* C on Si's site near the interface of nitrided SiO2 on the polar faces of 4H-SiC, 5.6 Å inside amorphous SiO2 from interface 2 between nitrided SiO2 and the (000-1) C face of 4H-SiC, 4-fold O-coordinated site: r²SCAN (remark: one site in one model; shallow levels aren't counted) thermodynamically stable charge state over the entire 4H-SiC band gap 0.00 e